compound; space group; functional; magnetization [T]; degree of spin polarisation at the Fermi energy [%]
Br₁₂Cs₃Pu₄; Im3̄; r2SCAN+U; 0.33; 100